With r²SCAN, we obtain for a neutral oxygen vacancy in TaBO4 (I41/amd, No. 141) a vacancy-induced Δμ_tot of 0.00 Bohr magnetons.